Compound & Case & Method & Remark & Log10 of the rate of crossing the barrier in s⁻¹ (from the gas at 1 Torr, per free site, 200 °C) & Log10 of the rate of crossing the barrier in s⁻¹ (from the gas at 1 Torr, per free site, 300 °C) & Log10 of the rate of crossing the barrier in s⁻¹ (from the gas at 1 Torr, per free site, 400 °C) & Log10 of the rate constant of crossing the barrier in s⁻¹ (from the adsorbed state, 100 °C) & Log10 of the rate constant of crossing the barrier in s⁻¹ (from the adsorbed state, 200 °C) & Log10 of the rate constant of crossing the barrier in s⁻¹ (from the adsorbed state, 300 °C) \\
\hline
alpha-cristobalite SiO$_2$ (101) surface, single silanol coverage 4.9 /nm² & reaction O-Ni(dmap)* + H2O → O-Ni(OH)* + Hdmap (co-reactant's ligand exchange; following O-H* + Ni(dmap)2 → O-Ni(dmap)* + Hdmap; the grafted Ni is bonded to one O of the surface; dmap = 1-dimethylamino-2-propoxo), cell cross-section 1.63 nm² parallel to the surface & transition-state theory on ωB97M-V//r²SCAN+rVV10 & r2SCAN+rVV10 missed its lab check on barriers; a higher saddle may lie on the way; the products lie above the transition state; the reference surface isn't in its lowest form; the reference surface relaxed to a lower form & 4.5 & 4.0 & 3.7 & 7.2 & 8.4 & 9.1 \\
m-HfO$_2$($\bar{1}$11) surface with mixed hydroxylation, 2.3 bridging and 2.3 terminal OH per nm² & reaction O-Ta(NtBu)(NEt2)2* + H2O → O-Ta(NtBu)(NEt2)(OH)* + HNEt2 (co-reactant's ligand exchange; following O-H* + Ta(NtBu)(NEt2)3 → O-Ta(NtBu)(NEt2)2* + HNEt2; the grafted Ta is bonded to two O of the surface), cell cross-section 1.31 nm² parallel to the surface & transition-state theory on rev-vdW-DF2//r²SCAN+rVV10 & r2SCAN+rVV10 missed its lab check on barriers; a higher saddle may lie on the way; the barrier may be largely the molecule's release from another site & 3.2 & 2.9 & 2.7 & 1.1 & 3.6 & 5.2 \\